Simulation summary

2×1 reconstruction of the clean Si(001) surface, neutral S atom on Si's site, cell cross-section 2.36 nm² parallel to the surface by rev-vdW-DF2//r2SCAN+rVV10 (remark: r2SCAN+rVV10 missed its lab check; the dopant has lost some of that site's bonds; the reference's carrier lies at the surface, so it depends on that one's depth) → segregation energy from the ninth atomic layer to the sixth atomic layer (negative if favourable) -0.12 eV
Br-covered Si(001)-2×1, neutral In atom on Si's site, 2.36 nm² cell by r2SCAN+rVV10 (remark: this method missed its lab check) → segregation energy from the ninth atomic layer to the sixth atomic layer (negative if favourable) -0.04 eV, segregation energy from the ninth atomic layer to the top atomic layer, with that site's Br gone to the gas as ½ Br2 (negative if favourable) 0.68 eV